Calculated properties

The B_Al–Mg_Al pair in wurtzite AlN (P6₃mc, no. 186) (charge 0, spin 1/2, about Cs symmetry, nucleus: Al with 4 N at 1.87 to 1.90 Å, 1.9 Å from the atom with the most spin) was studied in PBEsol on HSE06 geometries (remark: the isotropic part lacks core polarization), where its isotropic ²⁷Al hyperfine coupling a equals -21.7 MHz and its axial ²⁷Al hyperfine coupling b (A∥ = a + 2b) equals 1.18 MHz.
Within DD-PBE0 on HSE06 geometries, the Hf_Al–Y_Al pair in sapphire (Al₂O₃) (charge 0, spin 1/2, about C3 symmetry, nucleus: Al with 6 O at 1.84 to 2.01 Å, 3.53 Å from the atom with the most spin, mean of 3 alike) (remark: the isotropic part lacks core polarization) is found to have an isotropic ²⁷Al hyperfine coupling a of 3.09 MHz and an axial ²⁷Al hyperfine coupling b (A∥ = a + 2b) of 0.51 MHz.